rhombohedral Bi3 O3 S1 (space group R-3) was studied in r2SCAN, where its shear modulus μ equals 25 GPa and its Young's modulus E equals 59 GPa.
CeRu4P12 (space group Im-3) was studied in r2SCAN, where its shear modulus μ equals 119 GPa and its Young's modulus E equals 292 GPa.
Within r2SCAN+U, Ca3Ru2O7 (space group Cmc21) is found to have a shear modulus μ of 63 GPa and a Young's modulus E of 165 GPa.
Within r2SCAN, monoclinic Ca1 Ga1 H5 (space group P2_1) is found to have a shear modulus μ of 11 GPa and a Young's modulus E of 26 GPa.
monoclinic La2 Ni2 O5 (space group C2/c) was studied in r2SCAN+U, where its shear modulus μ equals 41 GPa and its Young's modulus E equals 111 GPa.
Within r2SCAN+U, triclinic Co5 Mg1 O42 Si12 Sr12 (space group P1) is found to have a shear modulus μ of 44 GPa and a Young's modulus E of 114 GPa.
Within r2SCAN, tetragonal Nb1 Pt3 (space group I4/mmm) is found to have a shear modulus μ of 112 GPa and a Young's modulus E of 296 GPa.
tetragonal C1 Ti1 V1 (space group I-42d) was studied in r2SCAN, where its shear modulus μ equals 113 GPa and its Young's modulus E equals 288 GPa.
tetragonal Ca3 Ga2 O6 (space group I4/mmm) was studied in r2SCAN, where its shear modulus μ equals 53 GPa and its Young's modulus E equals 141 GPa.
AgCu8B8C31N32 (space group Cm) was studied in r2SCAN, where its shear modulus μ equals 7 GPa and its Young's modulus E equals 21 GPa.
Within LDA, MnP-type PdGe (space group Pnma) is found to have a shear modulus μ of 56 GPa and a Young's modulus E of 151 GPa.
hexagonal Ac1 Mg3 Zn2 (space group P6/mmm) was studied in r2SCAN, where its shear modulus μ equals 29 GPa and its Young's modulus E equals 72 GPa.
Within r2SCAN, hexagonal Ba3 N3 Os1 (space group P6_3/m) is found to have a shear modulus μ of 29 GPa and a Young's modulus E of 74 GPa.
Within PBEsol, CaZnSiO4·H2O (space group Cc) is found to have a shear modulus μ of 45 GPa and a Young's modulus E of 117 GPa.
Within r2SCAN, cubic As27 Ga26 Re1 (space group F-43m) is found to have a shear modulus μ of 47 GPa and a Young's modulus E of 116 GPa.
tetragonal Mo1 Pd1 Zr2 (space group P4/mmm) was studied in r2SCAN, where its shear modulus μ equals 46 GPa and its Young's modulus E equals 125 GPa.
orthorhombic Ge2 Sr1 Zn1 (space group Cmcm) was studied in r2SCAN+rVV10, where its shear modulus μ equals 32 GPa and its Young's modulus E equals 81 GPa.
Within r2SCAN, pyrochlore Lu2Hf2O7 (space group Fd-3m) is found to have a shear modulus μ of 103 GPa and a Young's modulus E of 261 GPa.
YGeO (space group P21/m) was studied in r2SCAN, where its shear modulus μ equals 34 GPa and its Young's modulus E equals 88 GPa.
Within r2SCAN, tetragonal Au4 La1 Zn2 (space group I4/mmm) is found to have a shear modulus μ of 26 GPa and a Young's modulus E of 73 GPa.
Within PBEsol, hexagonal Sb3 Y5 (space group P6_3/mcm) is found to have a shear modulus μ of 42 GPa and a Young's modulus E of 106 GPa.
rhombohedral Ag17 Hg1 Pt9 (space group R3m) was studied in r2SCAN, where its shear modulus μ equals 47 GPa and its Young's modulus E equals 127 GPa.
Hf2Zn3Al3 (space group P4mm) was studied in r2SCAN, where its shear modulus μ equals 83 GPa and its Young's modulus E equals 201 GPa.
Within r2SCAN+U, corkite (PbFe3(PO4)(SO4)(OH)6) is found to have a shear modulus μ of 47 GPa and a Young's modulus E of 115 GPa.